rock-salt cerium monosulfide was studied in MACE-MPA-0 (a learned potential that was trained on PBE), at its own relaxed structure and not DFT's, where its energy of formation equals -2.03 eV per atom. When it is measured, the formation enthalpy is -459.4 kJ/mol (298 K).

Within rVV10, empressite (AgTe) (remark: it relaxed far from the starting structure) is found to have an energy of formation of 0.00 eV per atom.

Within vdW-DF3-opt2, cubic perovskite potassium manganese fluoride is found to have an energy of formation of -2.69 eV per atom.

Within HSEsol, NbN (space group Fm-3m) is found to have an energy of formation of -1.18 eV per atom. Experimentally, NbN (phase not stated) has a formation enthalpy of -59 kcal/mol (298 K).